* tetragonal BaNi₂As₂ (#139), (103) surface, outermost layer Ni, subsurface As: r2SCAN surface energy 0.60 J m-2
* Na2UTe2O10 (C2/m), (100) surface, ending in Na over O: r2SCAN surface energy 0.36 J m-2